rutile MgF₂, Se atom occupying a F lattice site (SeF); r2SCAN with HSE06 band edges (remark: a charge may not be stable; an unsure finite-size correction; the carriers may be the host's own; the host's gap may be too narrow; this method missed its lab check); (+5/+4) CTL above the VBM: 0.24 eV; (+5/+4) CTL below the CBM: 9.23 eV
non-crystalline In-Zn oxide of metal composition In:Zn = 5:1, O atom (bonded to 4 In at 2.11 to 2.19 Å), defect-free, quenched sample 3; r²SCAN (remark: such values missed their lab check; a learned potential made the glass; the sign means little, as η is near 1); ¹⁷O quadrupolar coupling constant C_Q: 1.26 MHz; quadrupole asymmetry parameter η: 0.97
amorphous mixed oxide of indium, gallium and zinc in the atomic proportions 2:1:3, O atom (bonded to 2 In and 1 Ga at 1.83 to 2.13 Å), defect-free, quenched sample 3; HSE06 on r2SCAN geometries (remark: such values missed their lab check; a learned potential made the glass); ¹⁷O quadrupolar coupling constant C_Q: 5.80 MHz
non-crystalline In-Ga oxide of metal composition In:Ga = 2:1, In atom (bonded to 6 O; 3.89 Å from the defect) at an O vacancy (charge 0; the missing O was bonded to 4 In; nearest metals In at 1.6 Å, In at 2.2 Å, In at 2.2 Å, In at 2.6 Å and In at 3.6 Å); r²SCAN (remark: such values missed their lab check, which had only other elements; a learned potential made the glass); quadrupole coupling constant C_Q of ¹¹⁵In: -115 MHz; quadrupole asymmetry parameter η: 0.80
GaN, P atom occupying a N lattice site neighboring a Ga vacancy (PN–VGa), charge -3, atom: P with 3 Ga at 2.23 to 2.24 Å, part of the defect; r²SCAN; QTAIM atomic charge of P in the ground state: -0.80 e
CuCl (110), ligand transfer Cl* + BBr3 → Br* + BClBr2, which hands Br to a top Cu atom (originally bonded to 3 Cl), 1.60 nm² cell; RPBE//r2SCAN+rVV10 (remark: r2SCAN+rVV10 missed its lab check on barriers; includes a rearrangement after desorption; the ligand ends on another atom; the whole slab distorted, so it may not be the real surface); effective barrier including desorption, defined as the largest rise from any state to a later state: 0.89 eV
amorphous Ga-Zn oxide (Ga:Zn = 1:2), Zn atom (bonded to 4 O; 2.44 Å from the defect) at an O vacancy holding one H (charge -1; as H on metal; the missing O was bonded to 1 Ga and 2 Zn; nearest metals Zn at 1.5 Å, Ga at 1.6 Å, Zn at 1.9 Å, Ga at 3.2 Å and Zn at 3.2 Å); r²SCAN (remark: such values missed their lab check; a learned potential made the glass; metals trap two of the electrons, and in HSE06 such forms are almost never as stable as charge +1); QCC C_Q for Zn-67: 20.3 MHz; quadrupole asymmetry parameter η: 0.45
amorphous mixed oxide of indium, gallium and zinc in the atomic proportions 2:1:2, Zn atom (bonded to 4 O; 3.62 Å from the defect) at an O vacancy holding two H (charge 0; as two H on metals; the missing O was bonded to 3 In and 1 Zn; nearest metals In at 2.0 Å, Zn at 2.1 Å, In at 2.2 Å, In at 2.3 Å and Zn at 3.6 Å); HSE06 on r2SCAN geometries (remark: such values missed their lab check; a learned potential made the glass); QCC C_Q for Zn-67: -17.5 MHz
aqueous equilibrium [Sc(H2O)7]³⁺ + Cl⁻ ⇌ [ScCl(H2O)5]²⁺ + 2 H2O; r2SCAN-D4/SMD//B3LYP-D4 with 12 explicit outer waters (remark: the same calculation in ωB97M-V/SMD missed its lab check; the method's mean absolute error on like measurements is 2.9 log units); decadic logarithm of the complexation constant at 25 °C: -2.0
a shorted capacitor of tetragonal (P4mm) PbZr0.5Ti0.5O3 (001) between Co-ended CoAl(001) electrodes, 17 cation planes thick, ending in (Zr,Ti)O2, ordered alloy, CsCl-type CoAl strained to fit the film, abrupt single-domain model, at the interface that the polarization points toward; r2SCAN+rVV10 (remark: not checked against measurements); number of contacts per unit area between film Ti and electrode Al atoms: 3.1 per nm²; length of the shortest contact between titanium in the film and aluminum in the electrode: 3.02 Å; average Ti–Al contact length (Ti in the film, Al in the electrode): 3.02 Å
thermal ALD of Rh on Rh(111) from RhH(PF3)4, then NH3, doses: 10 Pa for 2 s then 100 Pa for 10 s, with 5 s purges; a mean-field microkinetic model on optB88-vdW//rev-vdW-DF2 (worse than guessing on published processes) (remark: this model missed its lab check; unlimited, CVD-like growth from an endless supply of gas, with solid Rh2P favoured; the precursor alone deposits more if its residues can form a compound; not yet steady); net Rh GPC at 300 °C: 0.49 atoms/nm²
hydroxylated monoclinic ZrO₂(001) surface (7.5 bridging OH/nm²), O atom (in C9H21O3Ti; bonded to C and Ti; one of 2 alike) of the adsorbed product of the step O-H* + Ti(OiPr)4 → O-Ti(OiPr)3* + iPrOH, coverage 0.93 per nm²; PBEsol ΔSCF on r2SCAN+rVV10 geometries (remark: its lab check passed, but had no case like this; the product may have lower forms); binding energy E_b of the oxygen 1s level with respect to the vacuum level of the surface without adsorbates (calibrated to one measured line): 535.90 eV; O 1s CLS relative to the substrate component: 0.77 eV